First-principles data

GeSiO4 (Cmmm), +2% uniaxial strain along [100] / revPBE+D3(BJ) / volume 8.8 Å³/atom
In4Ga2PNAs4 (C222) / PBE / volume 24.4 Å³/atom
AuAlTe2 (P-3m1) / LDA / volume 23.3 Å³/atom
AlBN2 (P3m1), -1.5% biaxial strain in the (0001) plane / r²SCAN / volume 8.0 Å³/atom
CuIn4 (C2/m), at 6 gigapascals / PBEsol / volume 20.4 Å³/atom
BNbSi2 (R3m), at 8 gigapascals / MACE-MPA-0 (machine-learned potential) (remark: doubtful: it relaxed to a cell whose proportions differ from the given one's by over 8%) / volume 12.5 Å³/atom
Ca2TiZrO6 (P4/mmm), at 8 gigapascals / PBEsol / volume 12.1 Å³/atom
Mg3Se2Te (P3m1), +1.5% biaxial strain in the (0001) plane / PET-OMat-S (machine-learned potential) / volume 29.8 Å³/atom